{"compound": "NbWAlC", "space_group": "P-6m2", "system": "neutral Al vacancy (next to 6 Al and 6 Nb), 32-atom cell, from the pure elements", "method": "PBE", "remark": "doubtful", "E_form [eV]": 2.9}
{"compound": "In3AlO6", "space_group": "R3", "system": "point defect V_In^0 (site 1 of 3), 40-atom supercell, referenced to the pure elements", "method": "PBEsol", "E_form [eV]": 8.4}
{"compound": "TaNb3N4", "space_group": "P-6m2", "system": "point defect V_N^0 (next to 6 Nb), 32-atom supercell, referenced to the pure elements", "method": "r2SCAN", "E_form [eV]": 3.4}
{"compound": "CdSc2O4", "space_group": "Fd-3m", "system": "neutral Sc vacancy, 28-atom cell, from the pure elements", "method": "LDA", "remark": "doubtful: it includes the strain energy of another functional's geometry", "E_form [eV]": 14.5}
{"compound": "Ta2VB6", "space_group": "R-3m", "system": "point defect v_V^0, 36-atom supercell, referenced to the pure elements", "method": "r2SCAN", "E_form [eV]": 0.8}
{"compound": "orthorhombic lead hafnium oxide", "space_group": "Pbam", "system": "point defect V_Pb^0 (8-fold site), 40-atom supercell, referenced to the pure elements", "method": "PET-OMat-S (machine-learned potential)", "E_form [eV]": 3.8}
{"compound": "Ga4AlAs5", "space_group": "Cm", "system": "point defect As_i^0, 30-atom supercell, referenced to the pure elements", "method": "LDA", "E_form [eV]": 3.3}
{"compound": "SnGeSe4", "space_group": "I-4", "system": "point defect V_Ge^0, (001) biaxial strain ε = +0.8%, 30-atom cell, relative to the pure elements", "method": "PBEsol", "E_form [eV]": 1.8}
{"compound": "TiS2 (titanium(IV) sulfide)", "space_group": "P-3m1", "system": "point defect V_S^0, 27-atom simulation cell, S-rich chemical potentials", "method": "LDA", "remark": "doubtful: it includes the strain energy of another functional's geometry", "E_form [eV]": 2.4}
{"compound": "CaMg2", "space_group": "P6_3/mmc", "system": "point defect V_Mg^0 (12-fold site), 36-atom simulation cell, Mg-rich chemical potentials", "method": "WC", "remark": "doubtful: it includes the strain energy of another functional's geometry", "E_form [eV]": 1.1}
{"compound": "SnSi3Ge4", "space_group": "P3m1", "system": "point defect V_Si^0 (site 1 of 3), 32-atom supercell, referenced to the pure elements", "method": "PBEsol", "E_form [eV]": 2.7}
{"compound": "MgZn2O3", "space_group": "P3m1", "system": "point defect V_O^0 (site 4 of 6), 36-atom supercell, referenced to the pure elements", "method": "MACE-MPA-0 (machine-learned potential)", "E_form [eV]": 4.2}